DFT results

Al4Te4BrClI2 (space group P1) by r2SCAN+rVV10 (remark: doubtful: it includes the strain energy of another functional's geometry) → E_mix (ref. Al₂Te₂ClI and Al₂Te₂BrI, both Cm) 0.364 meV atom⁻¹